Computed values

1. orthorhombic B6 Co2 Ni1 Y2 [Cmmm]: r2SCAN formation energy -0.56 eV/atom
2. cubic Mg1 O6 Pb2 Re1 [Fm$\bar{3}$m]: r2SCAN formation energy -1.80 eV/atom
3. orthorhombic Pd5 Sb3 Sr1 [Cmcm]: r2SCAN formation energy -0.65 eV/atom
4. orthorhombic Ge2 N2 O1 [Cmc2$_{1}$]: r2SCAN+rVV10 formation energy -0.70 eV/atom
5. orthorhombic Bi1 Sc1 Zr2 [Cmcm]: PBEsol formation energy -0.44 eV/atom
6. trigonal holmia [P$\bar{3}$m1]: r2SCAN formation energy -3.90 eV/atom [lab value: Ho2O3 (Ia-3): formation enthalpy -1882.4 kJ/mol (298 K)]
7. triclinic Mn3 O8 Te1 [P1]: r2SCAN+U formation energy -1.68 eV/atom
8. Y3Pt2 [R-3]: r2SCAN+rVV10 formation energy -1.11 eV/atom
9. tetragonal Cu4 Eu1 P3 [P4/mmm]: r2SCAN+rVV10 formation energy -0.53 eV/atom
10. inverse spinel dizinc stannate [Imma]: r2SCAN formation energy -1.72 eV/atom
11. Bi2SbTe [R-3m]: r2SCAN+rVV10 formation energy -0.04 eV/atom
12. trigonal barium tetragermanate [P321]: r2SCAN+rVV10 formation energy -2.15 eV/atom
13. triclinic Cu7 Mn11 O24 [P1]: r2SCAN formation energy -1.65 eV/atom
14. monoclinic Ga1 Mo1 O3 [P2$_{1}$/m]: r2SCAN+U+rVV10 formation energy -1.97 eV/atom
15. monoclinic Al2 Ga1 P3 [Cc]: r2SCAN formation energy -0.67 eV/atom
16. rhombohedral Ni1 Sb15 Si16 Te48 [R3]: r2SCAN+rVV10 formation energy -0.13 eV/atom